With HSE06+BSE, we obtain for RbPN2 (Fd-3m) an index of refraction n at a wavelength of 589 nm accounting for electron-hole attraction of 2.093. Calculations on Al2MgO6Sn (R3) (+1.5% isotropic strain within the (0001) plane) with HSE06+BSE yield an index of refraction n at a wavelength of 589 nm accounting for electron-hole attraction of 1.925. Calculations on ordered Hf0.5Zr0.5O2 (Pmmn) (strained +0.75% in shear between [010] and [100]) with HSE06+BSE yield an index of refraction n at a wavelength of 589 nm accounting for electron-hole attraction of 2.305. Calculations on 6H-I2Pb with G0W0+BSE yield an index of refraction n at a wavelength of 589 nm accounting for electron-hole attraction of 2.872. Experiment gives I2Pb (P-3m1) a refractive index of 2.7. Calculations on ordered Ga0.25Al0.75N (Cm) (-1.5% isotropic strain within the (001) plane) with HSE06+BSE yield an index of refraction n at a wavelength of 589 nm accounting for electron-hole attraction of 2.254. Calculations on Al4CO4 (Cmc2_1) with HSE06+BSE yield an index of refraction n at a wavelength of 589 nm accounting for electron-hole attraction of 1.904. As measured, Al4CO4 (orthorhombic) has a refractive index of 1.985 (at 589 nm, least principal value). With HSE06+BSE, we obtain for MgO6SiY2 (I4/m) (lattice fixed to that of MgLa2SiO6) an index of refraction n at a wavelength of 589 nm accounting for electron-hole attraction of 2.094. Calculations on CaHN (Pnma) with G0W0+BSE yield an index of refraction n at a wavelength of 589 nm accounting for electron-hole attraction of 2.206.